* SnSi7 (space group P-4m2), +1% biaxial strain in the (001) plane: hybrid DFT (HSE06) calculated E_gap 0.8 eV
* orthorhombic ordered Cs0.5K0.5Na0.75Li0.25Te (space group Fmm2, #42): hybrid DFT (HSE06) calculated E_gap 2.7 eV
* Ag2ZnGeS4 (space group I-42m): DD-RSH-CAM calculated E_gap 2.1 eV [experimental value: band gap 2.5 eV (tetragonal)]
* tetragonal Pt2RhTa3 (space group P4/mmm, #123): hybrid DFT (HSE06) calculated E_gap 0.0 eV
* tetragonal SrAgAs (space group P4/nmm, #129): mBJ calculated E_gap 0.5 eV
* orthorhombic BiSbIn2O6 (space group Pmn2_1, #31): hybrid DFT (HSE06) calculated E_gap 3.1 eV
* monoclinic ZrRb2Cl2Br4 (space group C2/m, #12): TASK calculated E_gap 3.9 eV
* cubic AuNi4Sc (space group F-43m, #216), +3.6% uniaxial strain along [111], other dimensions held: DFT (r2SCAN) calculated E_gap 0.0 eV
* orthorhombic GaInS2Se (space group Cmc2_1, #36), -2.25% uniaxial strain along [010], other dimensions held: evGW@r2SCAN calculated E_gap 2.7 eV
* orthorhombic Al2Ti (space group Cmcm, #63): hybrid DFT (HSE06) calculated E_gap 0.0 eV
* tetragonal MgTl2F4 (space group I4/mmm, #139): DFT (LDA) calculated E_gap 3.3 eV
* monoclinic TlAgRb2I4 (space group P2/m, #10): DSH+SOC calculated E_gap 4.6 eV